DFT results

At the r²SCAN level, Mo (molybdenum) [Im-3m] (in shear on (110) along [1-10], other stresses relaxed) shows a strain normal to the plane (at 17.5% shear strain) of 3.7 %, a strain normal to the plane (at 18.4% shear strain) of 4.2 %, a strain normal to the plane (at 19.2% shear strain) of 4.6 % and a strain normal to the plane (at 21% shear strain) of 5.6 %.

According to transition-state theory with Eckart tunneling on PBE0-D3(BJ)//ωB97X-D3(BJ), the protonolysis reaction NbF5 + CH3CH(CH3)OH → Nb(CH3CH(CH3)O)F4 + HF in the gas phase (remark: the same calculation in ωB97M-V missed its lab check on rates; overstated, as the saddle lies below the reactants) has a log10 of the rate constant in cm³ molecule⁻¹ s⁻¹ (100 °C, high-pressure limit) of -14.2, a log10 of the rate constant in cm³ molecule⁻¹ s⁻¹ (200 °C, high-pressure limit) of -14.4, a log10 of the rate constant in cm³ molecule⁻¹ s⁻¹ (300 °C, high-pressure limit) of -14.5 and a log10 of the rate constant in cm³ molecule⁻¹ s⁻¹ (400 °C, high-pressure limit) of -14.5.

According to r²SCAN + dilute-defect thermodynamics, RhSi [P213] (0.2 at.% excess Si) (remark: this method missed its lab check on diffusion in compounds; a lower path may exist) has an effective activation energy at 300 °C of diffusion by the Si antisite-vacancy pair, formation plus migration of 4.33 eV and an effective activation energy at 300 °C of diffusion by the divacancy, formation plus migration of 3.42 eV.

At the HISS + transition-state theory with r²SCAN prefactors level, an O vacancy holding one H in amorphous InGaZnO4 (mean over sites) (remark: a learned potential made the glass; not checked against measurements; in r2SCAN it would probably ionise first at some sites) shows a log10 of the lowest-barrier hop's rate per second (charge +1, from H on metal to a hydroxyl, at 100 °C) of -6.5, a log10 of the lowest-barrier hop's rate per second (charge +1, from H on metal to a hydroxyl, at 250 °C) of -0.9 and a log10 of the lowest-barrier hop's rate per second (charge +1, from H on metal to a hydroxyl, at 400 °C) of 2.3.

According to transition-state theory on ωB97M-V//r²SCAN+rVV10, MoO2Cl2 adsorbed on a full inhibitor layer of trichloro(propyl)silane (bound by Si(nPr)Cl3 + H* → SiC3H7Cl2* + HCl; 2.7 per nm²) on amorphous Al2O3 with 7.2 OH per nm² (1.11 nm² cell) (remark: not checked against measurements; one patch of a glass that a learned potential made; the slab has a lower form; with estimated vibrations) has a Arrhenius activation energy of molecular desorption (400 °C) of 0.61 eV, a log10 of the rate constant of molecular desorption in s⁻¹ (250 °C) of 10.5, a log10 of the rate constant of molecular desorption in s⁻¹ (400 °C) of 11.8 and a log10 of the rate constant of molecular desorption in s⁻¹ (550 °C) of 12.7.

According to r²SCAN, substitutional In on the Si site at the (4,2) single Shockley stacking fault on the (0001) plane in SiC (silicon carbide) [P63mc] (6H polytype, Zhdanov numbers counted towards the Si face, charge -1) has a Bader charge of In (on the site nearest the fault plane) of 1.24 e, a distance from In to its nearest atom (on the site nearest the fault plane) of 2.121 Å, a Bader charge of In (far from the fault) of 1.24 e and a distance from In to its nearest atom (far from the fault) of 2.123 Å.

According to r²SCAN, the germanium–oxygen complex (Ge_Zr–O_i) in monoclinic zirconium dioxide (in its lowest form at each charge) (remark: the supercell may bias an open shell's anisotropy; not checked against measurements) has a lowest principal value of the elastic dipole (positive if it expands the crystal) (charge +1, Fermi level at the valence band top) of -5.8 eV, a middle principal value of the elastic dipole (positive if it expands the crystal) (charge +1, Fermi level at the valence band top) of 1.8 eV and a highest principal value of the elastic dipole (positive if it expands the crystal) (charge +1, Fermi level at the valence band top) of 9.9 eV.

According to HSE06, Ar migration by the interstitial mechanism in hexagonal La2O3 [P-3m1] (path: the lowest for long-range travel within one plane, charge 0) (remark: a rival form or path lies close; not checked against measurements) has a migration volume (positive if pressure raises the barrier) of 24.8 Å³, a slope of the migration barrier with tensile biaxial strain in the (001) plane of 261 meV/%, a slope of the migration barrier with tensile strain under uniaxial stress along [100] (minimum over orientations) of -26 meV/% and a slope of the migration barrier with tensile strain under uniaxial stress along [100] (maximum over orientations) of 152 meV/%.

At the r²SCAN level, a Zn atom (neighbours O at 1.95, 1.98, 2.06 and 2.17 Å; nearest metal Zn at 2.72 Å; 2.54 Å from the defect) at an O vacancy (charge +2; the missing O was bonded to 3 In and 1 Zn; nearest metals Zn at 2.5 Å, In at 2.6 Å, In at 2.7 Å, In at 2.7 Å and In at 3.0 Å) in amorphous ternary oxide containing indium and zinc in a mole ratio of 5 to 1 (remark: such values missed their lab check; a learned potential made the glass) shows a quadrupole coupling C_Q of ⁶⁷Zn of 34.7 MHz and a field-gradient asymmetry η of 0.79.

According to HSE06 on r²SCAN geometries, an O atom (bonded to 2 In and 1 Ga; 3.32 Å from the defect) at interstitial H (charge -1; as a hydroxyl; nearest metals Zn at 2.5 Å, In at 2.6 Å, In at 2.6 Å, Zn at 2.9 Å and Ga at 3.0 Å) in amorphous InGaZnO_x (In/Ga/Zn molar ratio 2/2/1) (remark: such values missed their lab check; a learned potential made the glass; metals trap two of the electrons, and in HSE06 such forms are almost never as stable as charge +1; includes a lasting rearrangement of the glass) has a quadrupole coupling C_Q of ¹⁷O of 6.22 MHz.

According to r²SCAN, an O atom (bonded to 1 Ga and 3 Zn; 2.79 Å from the defect) at interstitial H (charge -1; as H on metal; nearest metals Zn at 1.6 Å, Zn at 1.8 Å, Ga at 2.8 Å, Ga at 2.9 Å and Ga at 3.1 Å) in amorphous ternary oxide containing gallium and zinc in a mole ratio of 1 to 2 (remark: not checked against measurements; a learned potential made the glass; usually not the lowest form at this charge; without the cell's charged background, about 0.2 eV higher per unit of positive charge; with the core hole its sign may differ) has an initial-state O 1s binding-energy shift (relative to its element's mean in the defect-free film) of 0.17 eV and an initial-state O 1s binding-energy shift (relative to the same atom without the defect) of -0.32 eV.

According to LDA, Pca2₁ HfO2 with 6.25% Ti on the cation sites ((111) film at -1% biaxial strain, one quasi-random Hf30Ti2O64 cell, uniform polarization reversal with oxygen crossing the cation planes, through Pbcm) (remark: not checked against measurements) has a switching barrier of 142.2 meV per formula unit, an energy of the reversed state relative to the start, with the dopants left in place of -1.4 meV per formula unit and a spontaneous polarization (half the charge switched along c) of 66.4 μC/cm².